1. amorphous In-Ga-Zn oxide (In:Ga:Zn = 2:3:1), Ga atom (bonded to 4 O; 3.45 Å from the defect) at interstitial H (charge -1; as H on metal; nearest metals In at 2.0 Å, In at 2.0 Å, Ga at 2.6 Å, Zn at 3.2 Å and In at 3.3 Å): LAK on r2SCAN geometries (remark: such values missed their lab check; a learned potential made the glass; usually not the lowest form at this charge) C_Q (e²qQ/h) of ⁷¹Ga 9.7 MHz